formula & case & method & remark & result \\
\hline
non-crystalline Ga-Zn oxide of metal composition Ga:Zn = 1:1 & Zn atom (bonded to 3 O; to 4 O without the defect; 2.44 Å from the defect) at an O vacancy (charge +2; the missing O was bonded to 4 Zn; nearest metals Zn at 1.8 Å, Zn at 2.1 Å, Zn at 2.4 Å, Zn at 2.5 Å and Ga at 3.0 Å) & DFT (r2SCAN) & not checked against measurements; a learned potential made the glass; without the cell's charged background, about 0.2 eV higher per unit of positive charge; with the core hole its sign may differ & initial-state Zn 1s core-level shift (CLS) from the mean Zn binding energy in the defect-free film 0.43 eV; initial-state Zn 1s core-level shift (CLS) from the same atom's binding energy in the pristine structure 0.26 eV \\
clean AlAs(001)-c(4×4)β surface & reaction Al(CH3)3(g) → Al(CH3)2* + CH3* (dissociative adsorption) at the two atoms of one dimer (bare As and bare As), the dimer is the middle one of its block, 1.28 nm² cell & HSE06-D3(BJ)//r²SCAN+rVV10 & its k-points omit Γ, so the gap may be too wide & calculated pre-reaction bandgap of the thin slab with surface states included 1.63 eV; pre-reaction HOMO level of the slab relative to E$_{vac}$ -5.55 eV; position of the initial slab's lowest empty electronic state relative to E$_{vac}$ -3.92 eV; calculated thin-slab E$_g$ at the TS including surface states 1.16 eV; calculated E$_{gap}$ (thin slab, incl. surface states, products adsorbed) 1.71 eV \\